[PBEsol] Al1 Ga1 Mn2 N1 in P4/mmm, #123: minimum optical phonon frequency ω_min at the Γ point (imaginary modes negative) = -151.1 1/cm
[EAM (force field)] TaPt7 in I4/mmm: minimum optical phonon frequency ω_min at the Γ point (imaginary modes negative) = 66.47 1/cm
[HSE06] Fr1 K1 Na1 Sb1 in P-3m1, #164: mass density = 3.807 g/cm^3, mean distance to the closest neighbouring atom = 3.536 Å, unit-cell parameter a = 5.659 Å, length of lattice vector c = 12.80 Å, average distance from the K site to its 11 nearest neighbors = 3.750 Å
[PBEsol] Pd2Ni in Pnma, no spin: volume = 13.2 Å^3/atom
[mBEEF] MoAl2 in P6422: density of states within about 0.2 eV of the Fermi energy = 0.725 states/eV per atom
[Stillinger-Weber (force field)] Cd2 Hg2 S2 Se3 Zn1 in Cm, #8, -1% biaxial strain parallel to (100): energy difference ΔE with respect to the unstrained lattice = 1.748 meV per atom, mean in-plane stress σ_∥ (positive = tensile) = -1.101 GPa
[PBEsol] Br4 Cs2 F2 S1 in I4/mmm, #139: hole effective mass m_h* harmonically averaged over directions = 1.291 m_e
[r2SCAN+D3(BJ)-ATM] Zr2Pt2GaBi in I-42d (remark: doubtful): mean high-frequency relative permittivity = 17.56, long-wavelength refractive index n_∞ averaged over polarisation directions = 4.191
[HSE06] C54 TiSi2 in Fddd, #70, under +0.75% shear between [100] and [001]: density of states within about 0.2 eV of the Fermi energy = 0.267 states/eV per atom
[r2SCAN] Ga8 Ge1 O4 Si3 in C2, #5, +3% biaxial strain parallel to (100): unit-cell parameter a = 6.991 Å, b lattice parameter = 10.83 Å, length of lattice vector c = 7.340 Å, mass density = 4.656 g/cm^3, mean distance to the closest neighbouring atom = 2.160 Å, shortest Ga–X distance (X in the first shell) = 2.045 Å
[SCAN] As2 K1 Tl1 Zn2 in P-3m1, #164: volume = 25.5 Å^3/atom
[AM05] Al4 Ca1 Cu1 Ge2 in R-3m, #166: calculated band gap E_g = 0.00 eV